First-principles data

- La2CuPN (space group P21/m, monoclinic): r²SCAN average imaginary part of the interband relative permittivity (800–2500 nm) 13
- Zr2AuN (space group Cmcm): r²SCAN L* (CIELAB colour) 79, CIELAB a* (+ red, − green) -2, colour coordinate b* 10, chroma C* 10
- Li2TiS3 (space group C2/m, monoclinic): r²SCAN stiffness matrix element C46 0.5 GPa
- FePt12Cu3 (space group P4/mmm, tetragonal): r²SCAN local magnetic moment on Fe 3.56 μ_B
- Ag5In2O6 (space group P-31m): r²SCAN silver 4d density of states at the Fermi energy per eV per silver atom 0.50, indium 5s density of states at the Fermi energy per eV per indium atom 0.001, indium 5p density of states at the Fermi energy per eV per indium atom 0.015, oxygen 2p density of states at the Fermi energy per eV per oxygen atom 0.46
- La4GaSi3 (space group Pmm2, orthorhombic): r²SCAN d ln M/d ln V 0.41, B 64.2 GPa
- SrCaRuO4 (space group I4mm): r²SCAN σ_abs/V for a small spherical nanoparticle in water at λ = 400–700 nm 6.8 μm²/μm³, σ_abs/V for a small spherical nanoparticle in water at λ = 700–1350 nm 14 μm²/μm³
- GdBiF6 (space group Amm2): r²SCAN absolute local spin moment on Gd including SOC 6.86 μ_B, net spin magnetisation including spin-orbit coupling 6.97 μB per formula unit